Hg3Lu2Y (P4/mmm); LAK; density of states N(E) averaged over approximately E_F ± 0.2 eV: 0.620 states/eV per atom
RuAsSe (P21), +2% (001) biaxial strain; DFT (PBEsol); calculated electronic band gap: 0.75 eV
AgCrHf2 (P4/mmm); AM05 (remark: doubtful: it includes the strain energy of another functional's geometry); formation energy per atom: 0.01 eV/atom
PdFe5Pt2 (Imm2), in the Mn2Fe5Pd lattice; DFT (PBEsol) (remark: doubtful); density of states N(E) averaged over approximately E_F ± 0.2 eV: 1.401 states/eV per atom; spin polarisation of the electronic states near the Fermi level: 24.95 %; max. atomic spin moment m_s: 1.643 μB
Rh2B3 (P63/mmc); DFT (PBEsol); density of states N(E) averaged over approximately E_F ± 0.2 eV: 0.429 states/eV per atom; Hill shear modulus: 90.70 GPa; Young's modulus (Voigt–Reuss–Hill average): 245.3 GPa; C11: 318.7 GPa; C12: 210.9 GPa; C13: 242.4 GPa
Sn2MgO3 (P4mm); DFT-LDA (remark: doubtful); average electron effective mass: 0.87 m0
HfScAs (P4/nmm), in the ScHfSb lattice; HSEsol; calculated electronic band gap: 0.00 eV
In2B2P3As (P3m1); OFR2; formation energy per atom: 0.01 eV/atom